DFT results

According to OFR2, Pd on the Cr site (PdCr) in cubic Laves phase NbCr2 (1 out of 16) has an average DOS within approximately ±0.4 eV of the Fermi level of 1.116 states/eV per atom.

At the r2SCAN+D3(BJ) level, Nb substituting for Ti in TiCl2 (Fmm2) (1 in 12) shows a lattice parameter along the a axis of 3.242 angstrom, a length of lattice vector b of 12.63 angstrom, a cell length c of 5.604 angstrom, a ⟨dNN⟩ (dopant site, 6-fold coordination) of 2.496 angstrom and a relative variation of the volume per atom of 0.106 %.

At the GGA-PBEsol level, BaVNiAs2 (I-4m2) shows an average volume per atom of 20.2 Å3/atom.

According to SevenNet-0 (machine-learned potential), BaCaAuO2Cl (P2/m) has an average volume per atom of 23.4 Å3/atom.

According to HSE, a two-dimensional crystal of MgMn2Cl6 (C2/m) (layer count 2) (remark: not the ground state) has an ionization energy of 7.85 eV.

According to GGA-PBEsol, a (010)-oriented surface of Sc4NS (C2/m) (10.0 Å slab) has a surface energy γ of 1.60 J m⁻².

At the optB88-vdW level, a (11-20)-oriented surface of CoPtNiSi3 (R3m) (7.4 Å slab) (remark: doubtful: the cells may differ in a second way, such as a distortion that only some of them made, so their differences needn't come from the stated change) shows a work function Φ of 4.87 eV.

According to GGA-PBEsol, Ca2BiS (R-3m) has an average volume per atom of 26.8 Å3/atom.

According to HSEsol, Cs2ThCl6 (Fm-3m) has a calculated lowest direct bandgap of 6.507 eV.

According to HSE, triclinic Mg2V2O7 has a calculated largest spacing between adjacent energy levels near the Fermi level of 4.214 eV and a calculated energy gap between occupied and unoccupied states of 4.214 eV.

According to GGA-PBEsol, a (11-20) slab of RbNaTlBi (~11 Å thick, indexed on the ordered crystal's axes, outermost Na replaced by In) has an electron affinity (EA) of 3.15 eV.

According to HSEsol, Cr2Ir (Fd-3m) has an average DOS within approximately ±0.4 eV of the Fermi level of 0.512 states/eV per atom.